At the DFT (r2SCAN) level, YCu₄Zn₈ (I4/mmm, No. 139) shows a mass per unit volume of 7.78 g/cm3, a signed distance to the hull of all other phases (positive above) of 14 meV/atom, a cohesive energy (E_coh) of 2.65 eV per atom and a density of states at the Fermi level of 0.41 per eV per atom.
According to DFT (r2SCAN), Ag₂RuF₆ (C2/m, No. 12) has a mass per unit volume of 5.40 g/cm3, a signed distance to the hull of all other phases (positive above) of -22 meV/atom and a cohesive energy (E_coh) of 3.59 eV per atom.
At the DFT (r2SCAN) level, RbLiCdSe₂ (I4̄m2, No. 119) shows a mass per unit volume of 4.44 g/cm3, a signed distance to the hull of all other phases (positive above) of -30 meV/atom and a cohesive energy (E_coh) of 2.91 eV per atom.
Measurements on MnF2 (P42/mnm) find a density of 4 g/cm³. At the r²SCAN+U level, rutile manganese(II) fluoride shows a mass per unit volume of 3.89 g/cm3 and a signed distance to the hull of all other phases (positive above) of -209 meV/atom.
According to DFT (r2SCAN), Sc₃AgS (Cmcm, No. 63) has a mass per unit volume of 4.43 g/cm3, a signed distance to the hull of all other phases (positive above) of 20 meV/atom, a cohesive energy (E_coh) of 4.53 eV per atom and a density of states at the Fermi level of 0.90 per eV per atom.
According to DFT (r2SCAN), La₄Zn₂O (I4/mmm, No. 139) has a mass per unit volume of 6.18 g/cm3, a signed distance to the hull of all other phases (positive above) of 40 meV/atom, a cohesive energy (E_coh) of 4.11 eV per atom and a density of states at the Fermi level of 0.41 per eV per atom.
According to DFT (r2SCAN), Ti₄AlBN₂ (P6₃/mmc, No. 194) has a mass per unit volume of 4.51 g/cm3, a signed distance to the hull of all other phases (positive above) of 123 meV/atom, a cohesive energy (E_coh) of 6.01 eV per atom and a density of states at the Fermi level of 0.36 per eV per atom.
According to DFT (r2SCAN), Ti4MoRe5 (P4/mmm) has a mass per unit volume of 13.48 g/cm3, a signed distance to the hull of all other phases (positive above) of 34 meV/atom, a cohesive energy (E_coh) of 6.61 eV per atom and a density of states at the Fermi level of 0.59 per eV per atom.
At the DFT (r2SCAN) level, Sc₄NiPt₂ (R3̄m, No. 166) shows a mass per unit volume of 7.87 g/cm3, a signed distance to the hull of all other phases (positive above) of 9 meV/atom, a cohesive energy (E_coh) of 5.53 eV per atom and a density of states at the Fermi level of 0.55 per eV per atom.
At the r²SCAN+D4 level, SbSiTe3 (R-3) shows a mass per unit volume of 5.40 g/cm3 and a signed distance to the hull of all other phases (positive above) of -22 meV/atom.
According to DFT (r2SCAN), Mn₃GaVSe₈ (R3m, No. 160) has a mass per unit volume of 5.25 g/cm3, a signed distance to the hull of all other phases (positive above) of 39 meV/atom and a cohesive energy (E_coh) of 3.63 eV per atom.
According to r²SCAN+rVV10, Be2Si2Bi3P (C2) has a mass per unit volume of 6.36 g/cm3, a signed distance to the hull of all other phases (positive above) of 268 meV/atom and a cohesive energy (E_coh) of 3.42 eV per atom.
At the DFT (r2SCAN) level, Ca₂LaRh (Pnma, No. 62) shows a mass per unit volume of 4.27 g/cm3, a signed distance to the hull of all other phases (positive above) of 7 meV/atom, a cohesive energy (E_coh) of 3.79 eV per atom and a density of states at the Fermi level of 0.54 per eV per atom.
In experiments on Li2Te (Fm-3m), the density is 3.39 g/cm³ (fluorite, X-ray) and the cohesive energy is 2.97 eV per atom (heats of formation). According to r²SCAN+rVV10, antifluorite Li2Te (Fm-3m) has a mass per unit volume of 3.45 g/cm3, a signed distance to the hull of all other phases (positive above) of -243 meV/atom and a cohesive energy (E_coh) of 3.09 eV per atom.
At the r²SCAN+rVV10 level, cubic perovskite AgMgF₃ (Pm3̄m, No. 221) shows a mass per unit volume of 5.33 g/cm3, a signed distance to the hull of all other phases (positive above) of 16 meV/atom and a cohesive energy (E_coh) of 4.31 eV per atom.
According to r²SCAN+rVV10, ordered CdGe₀.₅Si₀.₅As₂ (I4̄, No. 82) has a mass per unit volume of 5.34 g/cm3, a signed distance to the hull of all other phases (positive above) of 0 meV/atom and a cohesive energy (E_coh) of 3.13 eV per atom.
At the DFT (r2SCAN) level, MgAl2GeN4 (I-42m) shows a mass per unit volume of 3.89 g/cm3, a signed distance to the hull of all other phases (positive above) of 37 meV/atom and a cohesive energy (E_coh) of 5.13 eV per atom.
At the DFT (r2SCAN) level, Ca3Be2Ge4 (C2/m) shows a mass per unit volume of 3.92 g/cm3, a signed distance to the hull of all other phases (positive above) of -29 meV/atom, a cohesive energy (E_coh) of 3.82 eV per atom and a density of states at the Fermi level of 0.25 per eV per atom.
According to DFT (r2SCAN), NdCoAl₄ (Pmma, No. 51) has a mass per unit volume of 4.91 g/cm3, a signed distance to the hull of all other phases (positive above) of -2 meV/atom and a density of states at the Fermi level of 0.25 per eV per atom.
At the DFT (r2SCAN) level, AlNb₃O₉ (Pmc2₁, No. 26) shows a mass per unit volume of 4.85 g/cm3, a signed distance to the hull of all other phases (positive above) of 126 meV/atom and a cohesive energy (E_coh) of 6.58 eV per atom.
According to DFT (r2SCAN), Y4IrTe (Pnma) has a mass per unit volume of 7.01 g/cm3, a signed distance to the hull of all other phases (positive above) of 21 meV/atom, a cohesive energy (E_coh) of 5.23 eV per atom and a density of states at the Fermi level of 0.68 per eV per atom.
At the r²SCAN+rVV10 level, ordered AlSb₀.₅As₀.₅ (P4̄m2, No. 115) shows a mass per unit volume of 4.03 g/cm3, a signed distance to the hull of all other phases (positive above) of 37 meV/atom and a cohesive energy (E_coh) of 3.72 eV per atom.
At the DFT (r2SCAN) level, AuInO2 (P63/mmc) shows a mass per unit volume of 9.67 g/cm3, a signed distance to the hull of all other phases (positive above) of 22 meV/atom and a cohesive energy (E_coh) of 4.02 eV per atom.
According to DFT (r2SCAN), Y4Mg3Ir2 (P2/m) has a mass per unit volume of 5.99 g/cm3, a signed distance to the hull of all other phases (positive above) of 42 meV/atom, a cohesive energy (E_coh) of 4.47 eV per atom and a density of states at the Fermi level of 0.71 per eV per atom.
At the r²SCAN+rVV10 level, Mg₂ZnO₃ (Immm, No. 71) shows a mass per unit volume of 4.79 g/cm3, a signed distance to the hull of all other phases (positive above) of 23 meV/atom and a cohesive energy (E_coh) of 4.86 eV per atom.
At the r²SCAN+rVV10 level, Cd₄BeS₅ (I4̄, No. 82) shows a mass per unit volume of 4.60 g/cm3, a signed distance to the hull of all other phases (positive above) of 21 meV/atom and a cohesive energy (E_coh) of 3.30 eV per atom.
Experimentally, SrAg2Si2 (I4/mmm) has a density of 5.94 g/cm³ (ThCr2Si2 type, X-ray density, X-ray diffraction). According to DFT (r2SCAN), SrAg₂Si₂ (I4/mmm, No. 139) has a mass per unit volume of 5.91 g/cm3, a signed distance to the hull of all other phases (positive above) of 9 meV/atom, a cohesive energy (E_coh) of 3.68 eV per atom and a density of states at the Fermi level of 0.28 per eV per atom.
According to DFT (r2SCAN), Sc₃Co₂Ge₃ (Cmcm, No. 63) has a mass per unit volume of 5.93 g/cm3, a signed distance to the hull of all other phases (positive above) of 12 meV/atom, a cohesive energy (E_coh) of 4.87 eV per atom and a density of states at the Fermi level of 0.35 per eV per atom.
At the DFT (r2SCAN) level, Y₄AsS₃ (I4/mmm, No. 139) shows a mass per unit volume of 4.96 g/cm3, a signed distance to the hull of all other phases (positive above) of -1 meV/atom, a cohesive energy (E_coh) of 5.69 eV per atom and a density of states at the Fermi level of 0.41 per eV per atom.
According to DFT (r2SCAN), CaFe₃Al₉ (C2/m, No. 12) has a mass per unit volume of 3.77 g/cm3, a signed distance to the hull of all other phases (positive above) of 1 meV/atom, a cohesive energy (E_coh) of 3.99 eV per atom and a density of states at the Fermi level of 0.34 per eV per atom.
At the DFT (PBEsol) level, Sr₁₁Ga₄Sn₃ (Fm3̄m, No. 225) shows a mass per unit volume of 4.32 g/cm3, a signed distance to the hull of all other phases (positive above) of 2 meV/atom and a density of states at the Fermi level of 0.45 per eV per atom.
At the DFT (r2SCAN) level, DyYFe₄ (F4̄3m, No. 216) shows a mass per unit volume of 7.99 g/cm3 and a density of states at the Fermi level of 1.01 per eV per atom.